Calculated properties

formula & symmetry & system & method & remark & result \\
\hline
clean β-Si$_3$N$_4$(0001) slab & - & surface Si atom (bonded to 3 N, and to S of the adsorbate; 0.3 Å below the adsorbate-free surface's top heavy atom) beside intact adsorbed H2S, coverage 0.67 per nm² & r²SCAN on r²SCAN+rVV10 geometries & the surface is metastable, as it has a lower form; at best metastable, as a reacted form is lower & ground-state q$_{Bader}$(Si) 2.96 e; Bader atomic charge q(Si) in the core-hole final state, hole charge counted 2.66 e \\
alpha-quartz SiO$_2$ & P3$_2$21 & magnesium incorporated on the silicon sublattice complexed with sulfur incorporated on the oxygen sublattice, charge +2 & r2SCAN & - & Q_Si (Bader, single atom at r = 3.2 Å from the defect centre) 3.20 e; average net Bader charge of 2 oxygen atoms at a distance of 3.3 Å from the defect centre -1.60 e; Q_O (Bader, single atom at r = 3.7 Å from the defect centre) -1.64 e; average net Bader charge of 2 oxygen atoms at a distance of 3.8 Å from the defect centre -1.62 e; Q_O (Bader, single atom at r = 3.9 Å from the defect centre) -1.60 e; Q_O (Bader, single atom at r = 4.1 Å from the defect centre) -1.64 e \\
bare Si(100) slab with p(2×2) dimer buckling & - & surface Si atom (bonded to 3 Si, and to Cl of the adsorbate; 0.3 Å below the adsorbate-free surface's top heavy atom; one of 2 alike) beside intact adsorbed SOCl2, coverage 0.85 per nm² & r²SCAN on r²SCAN+rVV10 geometries & at best metastable, as a reacted form is lower; a bond of the surface opens & ground-state q$_{Bader}$(Si) 0.35 e; Bader atomic charge q(Si) in the core-hole final state, hole charge counted -0.60 e \\
clean (010)-oriented NiSi surface (Pnma convention, b shorter than a and c) & - & Si atom (bonded to H and 3 Cl, and to Si of the surface) of intact adsorbed SiHCl3, coverage 0.89 per nm² & r²SCAN on r²SCAN+rVV10 geometries & the thin slab distorts; the surface is metastable, as it has a lower form; at best metastable, as a reacted form is lower & ground-state q$_{Bader}$(Si) 1.71 e; Bader atomic charge q(Si) in the core-hole final state, hole charge counted 0.81 e; adsorbate Bader electron gain in the core-hole state (overstates charge transfer) 1.01 \\